Simulation summary

At the RPBE on rescaled r2SCAN geometries level, the Cl-H pair (Cl on Mo's site and interstitial H) in Mo (Im-3m) (108-site supercell, 2.20 Å apart, sharing no host neighbours, H beside 3 Mo) (remark: not checked against measurements) shows a binding energy (positive for attraction) of 0.557 eV.